ordered Ba0.5Sr0.5Hf0.5Ti0.5O3 in P4/nmm by DFT-PBEsol -> ΔE_f -3.30 eV per atom